- Mg2 N2 Zr1 (space group P-3m1, trigonal): r2SCAN+rVV10 per-atom electron population of the occupied Zr(4d) states 2.3, zirconium 4d band centre (filled states only, Fermi level at zero) -4.93 eV, per-atom electron population of the occupied N(2p) states 4.5, nitrogen 2p band centre (filled states only, Fermi level at zero) -4.58 eV
- Bi1 Cs1 O8 Se2 (space group R-3, rhombohedral): r2SCAN shifted to the HSE06 gap ordinary-ray index of refraction at a wavelength of 589 nm 1.81, n (E ∥ c, λ = 589 nm) 1.82
- Mg3 Rh2 Sn2 (space group R-3m, rhombohedral): r²SCAN enthalpy of formation -0.49 eV per atom
- Ge1 Li3 Pd4 (space group I4/mmm, tetragonal): r²SCAN colour parameter L* 82, CIE 1976 a* coordinate -1, CIE b* 4, C* 4
- C4H12CuN2O6 (space group C2/c, monoclinic): r2SCAN+rVV10 calculated lowest direct bandgap 1.90 eV
- Na2 O4 Rb1 Ta1 (space group I-42m, tetragonal): r2SCAN shifted to the HSE06 gap zero-frequency electronic refractive index 1.67, electronic part of the relative permittivity (εel) 2.81, index of refraction n for 589 nm light 1.70, long-wavelength refractive-index anisotropy 0.008, Δn at 589 nm 0.008, Abbe's number 46
- Ga1 Pd6 Pt1 (space group P4/mmm, tetragonal): r²SCAN volume-normalized absorption cross section of a small nanosphere in water (400–700 nm) 17 μm²/μm³, volume-normalized absorption cross section of a small nanosphere in water (700–1350 nm) 3.2 μm²/μm³
- Ga8 Pd2 Pt1 (space group C2/m, monoclinic): r²SCAN Vzz(Pd) -2.21 ×10²¹ V/m², (Vxx − Vyy)/Vzz at the Pd site 0.84, Pd quadrupolar coupling constant CQ (absolute value) 35.3 MHz, highest Pd NQR frequency 9.59 MHz